Computed values

- ZrCu2Ag [Fm-3m]: DFT (PBE) calculated band gap 0.00 eV